Computed values

With DFT (PBEsol), we obtain for ordered Cd0.5Zn0.5O (space group P3m1) (-0.5% biaxial strain parallel to (0001)) a V/N of 13.9 A^3/atom. With MACE-MPA-0 (machine-learned potential), we obtain for Al3YO6 (space group C2/m) a frequency of the lowest Γ-point optical mode (negative values denote imaginary frequencies) of 129.6 1/cm. With HSE06 hybrid DFT, we obtain for Ca2Mg4SbBi3 (space group P3m1) (in the Ca2Mg4AsBi3 lattice) a computed E_g^dir of 1.567 eV. Calculations on a 2D sheet of InTe (indium monotelluride) with HSE06@PBE yield a computed band gap of 1.90 eV. With MACE-MPA-0 (machine-learned potential), we obtain for Hf2CTa (space group Imm2) a V/N of 16.5 A^3/atom. Calculations on Os2ThSi2 (space group I4/mmm) ([001] axis strained uniaxially by +3%) with r2SCAN meta-GGA yield an average transverse strain of -0.757 %. With r2SCAN meta-GGA, we obtain for HfSc2SrO6 (space group R32) (remark: doubtful: it includes the strain energy of another functional's geometry) a ΔE_f of -3.50 eV per atom. With PBE+U, we obtain for Fe2Y2O5 (space group Pbam) a length of lattice vector a of 6.002 Å, a b-axis length of 9.202 Å and a lattice parameter c of 4.028 Å. Calculations on SbNbTe4 (space group P-6m2) (at 4 GPa) with PBE+D3(BJ) yield a volume strain ε_V of -9.098 %. Calculations on Pb2TiSnO6 (space group Fm-3m) (-2% uniaxial strain along [110]) with MACE-MPA-0 (machine-learned potential) yield a V/N of 13.2 A^3/atom. Calculations on Pb2ZrTiO6 (PZT 50/50) (space group Pmm2) (external pressure of 10 GPa) with HSEsol yield a computed E_g^dir of 3.503 eV. With PBE+rVV10L, we obtain for Co3NiSi4 (space group P21) (remark: doubtful: the average over energy may be far from the value at the Fermi level itself, and can even change the other way) a density of states within about 0.4 eV of the Fermi energy of 0.371 states/eV per atom. With LAK, we obtain for MgO (magnesium oxide) (space group Fm-3m) (+3% biaxial strain parallel to (111)) an E_strained − E_unstrained of 19.58 meV/atom and a mean in-plane normal stress in the tension-positive convention of 11.45 GPa. Calculations on Ru3Sr2BaO9 (space group Cmmm) (-4.5% biaxial strain parallel to (100)) with MS2 (remark: doubtful: the cell isn't fully relaxed) yield a density of states within about 0.4 eV of the Fermi energy of 0.402 states/eV per atom, a spin polarization near E_F of -27.25 %, a largest local magnetic moment (spin contribution) of 1.277 μB, an E_strained − E_unstrained of 60.04 meV/atom and a mean in-plane normal stress in the tension-positive convention of -16.80 GPa. With PBE+D3(BJ), we obtain for ordered WSe1.75S0.25 (space group Cm) (-1% biaxial strain parallel to (001)) a length of lattice vector a of 25.81 Å, a b-axis length of 3.232 Å, a lattice parameter c of 5.665 Å, a ρ_calc of 9.496 g/cc, a mean nearest-neighbor separation of 2.499 Å and a shortest S–neighbor distance in the first coordination shell of 2.411 Å. With PBE+D3(BJ), we obtain for GaAlP2 (space group P3m1) a V/N of 20.3 A^3/atom.